Calculated properties

PBE+D3(BJ) predicts that trigonal tantalum tin telluride (TaSn$_2$Te$_6$) (P$\bar{3}$m1, No. 164) has a volume per atom of 28.7 Å³ per atom.
PBE predicts that trigonal HgTiNSb (P3m1, No. 156) (pressure: 2 GPa) has a volume per atom of 23.0 Å³ per atom.